DFT results

With DFT-r2SCAN, we obtain for the (130) surface of Zr3SnN [Cmcm] a surface energy of 1.4 J/m².

Calculations on orthorhombic VCrCuS4 [Imma] with DFT-r2SCAN yield a shear modulus of 41 GPa and a Young's modulus of 109 GPa.